DFT results

| formula | case | functional | remark | result |
|---|---|---|---|---|
| the aqueous cleavage of the Ge-Ge bond of Ge(GeH3)(OH)2-GeH3 (a cluster model of germanium) by HCl | 3 further explicit waters, etchant at 1 mol/L, its parts already together, an alternative to the lowest path found, direct path with no adduct | r2SCAN-D4/SMD//B3LYP-D4 | this method missed its lab check; ωB97M-V's barriers for Ge and SiGe are far above those from measured etch rates | effective activation Gibbs energy at 25 °C (maximum rise above the lowest preceding minimum, reactants included) 129.5 kJ mol⁻¹ |
| the aqueous cleavage of the Si-F bond of Si(SiH3)3-F (a cluster model of silicon after a halogen's etch) by water (helped by HF) | 3 further explicit waters, etchant at 1 mol/L, an alternative to the lowest path found, direct path with no adduct | DLPNO-CCSD(T)/CBS//B3LYP-D4 plus ωB97M-V/SMD solvation | this method missed its lab check | effective activation Gibbs energy at 25 °C (maximum rise above the lowest preceding minimum, reactants included) 98.2 kJ mol⁻¹ |
| aqueous cleavage of the Si-O bond of Si(CH2Cl)(OH)2-OSiH3 (a cluster model of a low-k film or a silane's monolayer) by water (helped by H3PO4) | 1 M etchant, 3 more waters treated explicitly, associative channel, distinct from the lowest-lying path found | r2SCAN-D4/SMD//B3LYP-D4 | this method missed its lab check | effective activation Gibbs energy at 25 °C (maximum rise above the lowest preceding minimum, reactants included) 86.2 kJ mol⁻¹ |
| OH⁻ attack on a Si(NH2)3-N(CH3)SiH3 cluster representing SiCN with Si–N bond rupture in aqueous medium | 1 M etchant, 3 more waters treated explicitly, associative channel, distinct from the lowest-lying path found | PBE0-D3(BJ)/SMD//B3LYP-D4 | this method missed its lab check; ωB97M-V's Si-N barriers are far below those from measured etch rates | effective activation Gibbs energy at 25 °C (maximum rise above the lowest preceding minimum, reactants included) 67.7 kJ mol⁻¹ |
| aqueous cleavage of the Ge-N bond of Ge(OH)3-NHGeH3 (a cluster model of germanium oxynitride) by HF with H3O⁺ | 3 additional explicit water molecules, 1 M preassociated etchant, associative pathway | LC-ωPBE-D3(BJ)/SMD//B3LYP-D4 | this method missed its lab check | effective activation Gibbs energy at 25 °C (maximum rise above the lowest preceding minimum, reactants included) 58.5 kJ mol⁻¹; log10 k (Eyring, per bond, k in s⁻¹, 25 °C, 1 M preassociated etchant) 2.5 |
| water attack on a SiF3-CH(SiH3)2 cluster representing SiC or SiCO with Si–C bond rupture in aqueous medium | in pure water, 3 extra waters treated explicitly, associative pathway other than the most favorable one found | r2SCAN-D4/SMD//B3LYP-D4 | this method missed its lab check | effective activation Gibbs energy at 25 °C (maximum rise above the lowest preceding minimum, reactants included) 133.5 kJ mol⁻¹ |
| the aqueous cleavage of the Si-Si bond of SiH2(OH)-Si(OH)3 (a cluster model of silicon) by water | 3 further explicit waters, in pure water, an alternative to the lowest path found, associative path | r2SCAN-D4/SMD//B3LYP-D4 | this method missed its lab check | effective activation Gibbs energy at 25 °C (maximum rise above the lowest preceding minimum, reactants included) 121.0 kJ mol⁻¹ |
| aqueous cleavage of the In-N bond of [In(OH)3-NH2]⁻ (a cluster model of InN in an alkali) by water | hydrolysis in pure water, 3 additional explicit water molecules | r2SCAN-D4/SMD//B3LYP-D4 | this method missed its lab check; the metal has fewer neighbors than in many solids, so may react far more easily than its film; the metal may hold too few waters; ωB97M-V's barriers on metals are below measured ones | effective activation Gibbs energy at 25 °C (maximum rise above the lowest preceding minimum, reactants included) 31.9 kJ mol⁻¹; log10(k_Eyring/s⁻¹) per bond at 25 °C in pure water 7.2 |
| OH⁻ attack on an Al(OH)2(H2O)-NHAl(OH)2(H2O) cluster representing AlN with Al–N bond rupture in aqueous medium | microsolvated by 3 additional H2O, c(etchant) = 1 mol/L, bond hydrolysis | r2SCAN-D4/SMD//B3LYP-D4 | this method missed its lab check; the metal has fewer neighbors than in many solids, so may react far more easily than its film; the metal may hold too few waters; ωB97M-V's barriers on metals are below measured ones; forms with a further bridge, which can be much lower, were left out | effective activation Gibbs energy at 25 °C (maximum rise above the lowest preceding minimum, reactants included) 46.0 kJ mol⁻¹; lg(k/s⁻¹) per bond from Eyring theory at 25 °C and c(etchant) = 1 mol/L 4.7 |
| aqueous cleavage of the Si-Si bond of SiF-Si under the dimer of a nine-atom cage cut from Si(100) and capped with H (a cluster model of silicon) by F⁻ | 1 M etchant, 3 more waters treated explicitly, associative channel, distinct from the lowest-lying path found | ωB97M-V/C-PCM//B3LYP-D4 | this method missed its lab check; rough, as a constrained structure stands in for a saddle | effective activation Gibbs energy at 25 °C (maximum rise above the lowest preceding minimum, reactants included) 61.4 kJ mol⁻¹ |
| wet-etch step in which H3PO4(aq) cleaves the Ga-O bond of Ga(OH)2(H2O)-OIn(OH)2(H2O) (a cluster standing in for IGZO, ITO or another oxide of In, Ga, Zn or Sn) | 3 additional explicit H₂O, etchant at 1 mol L⁻¹, path starting with binding of the new group at the metal center | ωB97M-V/SMD//B3LYP-D4 | this method missed its lab check; the metal has fewer neighbors than in many solids, so may react far more easily than its film; the metal may hold too few waters; ωB97M-V's barriers on metals are below measured ones; forms with a further bridge, which can be much lower, were left out | effective activation Gibbs energy at 25 °C (maximum rise above the lowest preceding minimum, reactants included) 47.9 kJ mol⁻¹; lg(k/s⁻¹) per bond from Eyring theory at 25 °C and c(etchant) = 1 mol/L 4.4 |
| attack of water on silicon (modeled by the Si(SiH3)3-H cluster), aided by HF(aq), with rupture of the Si–H bond | associative attack at 1 molar etchant, with 3 more water molecules included explicitly | PBE0-D3(BJ)/SMD//B3LYP-D4 | this method missed its lab check | effective activation Gibbs energy at 25 °C (maximum rise above the lowest preceding minimum, reactants included) 129.4 kJ mol⁻¹; lg(k/s⁻¹) per bond from Eyring theory at 25 °C and c(etchant) = 1 mol/L -9.9 |